Crystal & Symmetry & Functional & Result \\
\hline
LiTl3O2 & C2/m & DFT-r2SCAN & energy separation between the CBM and the opposite-spin conduction band edge 0.00 eV; vertical energy gap from the conduction band edge to the next band up 0.84 eV; closest approach in energy of the top valence band to the next lower band around the VBM 0.58 eV; hole effective mass in the lightest direction 0.74 m_0; largest principal effective mass of holes 1.51 m_0; depth of the highest opposite-spin valence state below the valence band maximum 0.00 eV \\
CsInP2S7 & C2, No. 5 & a calculation of effective masses (r²SCAN on HSE06's structure, without spin-orbit coupling) & energy separation between the CBM and the opposite-spin conduction band edge 0.00 eV; vertical energy gap from the conduction band edge to the next band up 0.75 eV; closest approach in energy of the top valence band to the next lower band around the VBM 0.18 eV; hole effective mass in the lightest direction 1.22 m_0; largest principal effective mass of holes 12.03 m_0; depth of the highest opposite-spin valence state below the valence band maximum 0.00 eV \\
GeSiS4 & I222, No. 23 & a calculation of effective masses (r²SCAN on HSE06's structure, without spin-orbit coupling) & energy separation between the CBM and the opposite-spin conduction band edge 0.00 eV; vertical energy gap from the conduction band edge to the next band up 1.18 eV; closest approach in energy of the top valence band to the next lower band around the VBM 0.73 eV; hole effective mass in the lightest direction 1.26 m_0; depth of the highest opposite-spin valence state below the valence band maximum 0.00 eV; vertical energy spacing from the valence band edge to the next band below 1.02 eV \\
MgGa2SiN4 & I-42m, No. 121 & a calculation of effective masses (r²SCAN on HSE06's structure, without spin-orbit coupling) & energy separation between the CBM and the opposite-spin conduction band edge 0.00 eV; vertical energy gap from the conduction band edge to the next band up 0.58 eV; closest approach in energy of the top valence band to the next lower band around the VBM 0.48 eV; hole effective mass in the lightest direction 0.84 m_0; largest principal effective mass of holes 1.64 m_0; depth of the highest opposite-spin valence state below the valence band maximum 0.00 eV \\
wurtzite-stannite copper cadmium germanium sulfide & - & a calculation of effective masses (r²SCAN on HSE06+D3's structure, without spin-orbit coupling) & energy separation between the CBM and the opposite-spin conduction band edge 0.00 eV; vertical energy gap from the conduction band edge to the next band up 0.71 eV; closest approach in energy of the top valence band to the next lower band around the VBM 0.02 eV; hole effective mass in the lightest direction 0.50 m_0; largest principal effective mass of holes 1.98 m_0; depth of the highest opposite-spin valence state below the valence band maximum 0.00 eV \\